| Compound | Symmetry | System | Functional | Remark | Highest-frequency Γ mode without LO–TO splitting [cm^-1] |
|---|---|---|---|---|---|
| Li2ZrSO6 | R3 | - | PET-OMat-S+D3(BJ) (machine-learned potential) | without LO-TO splitting | 850 |
| Sc2AlN3 | P-3m1 | at 3 GPa | DFT-PBE | without LO-TO splitting | 695 |
| ordered Sn0.25Ge0.75 | P-4m2 | - | DFT-r2SCAN | without LO-TO splitting | 263 |
| Au2In | P63/mmc | - | DFT-PBEsol | without LO-TO splitting | 154 |